DFT results

Crystal, Symmetry, Theory, Density [g cm⁻³], E_compound − E_competing phases [meV/atom], Atomization energy per atom [eV atom⁻¹], DOS at the Fermi level [per eV per atom]
Li2Nb3O3, R-3m, r²SCAN, 6.30, 163, 5.70, 0.30